compound & symmetry & method & remark & polycrystalline transverse sound velocity [km/s] & elastic Debye temperature θ$_D$ [K] \\
\hline
tetragonal Cu$_4$InAu$_3$Sn$_4$ & #121 & DFT-PBEsol & - & 1.497 & 188.3 \\
monoclinic KNaTl$_2$Br$_4$ & #10 & DFT-PBEsol & - & 1.282 & 133.0 \\
BaCaY4O8 & F-43m & MACE-MPA-0 (machine-learned potential) & - & 2.908 & 376.8 \\
orthorhombic Mg$_2$Hg$_2$Te$_3$Se & #42 & B3LYP+SOC & - & 1.659 & 170.4 \\
orthorhombic KLi$_2$F$_3$ & #71 & AM05 & - & 3.430 & 498.5 \\
monoclinic InAl$_7$N$_5$As$_3$ & #6 & DFT-PBEsol & - & 3.377 & 457.3 \\
tetragonal Cu$_2$Co$_2$PtNi & #123 & DFT-PBEsol & - & 2.835 & 416.5 \\
triclinic Ag$_3$SbS$_2$TeSe & #1 & PET-OMAD-S (machine-learned potential) & - & 1.451 & 164.4 \\
monoclinic Ag$_3$AuAl & #8 & PET-OMAD-S (machine-learned potential) & - & 1.312 & 174.8 \\
MgMnNi2C & P4/mmm & DFT-PBEsol & not the ground state & 3.855 & 576.9 \\
tetragonal Cs$_3$RbPd$_2$H$_8$ & #81 & DFT-PBEsol & - & 1.199 & 141.3 \\
tetragonal Fe$_2$Rh$_6$Al$_3$Ga & #107 & PET-OMat-S (machine-learned potential) & - & 3.079 & 429.0 \\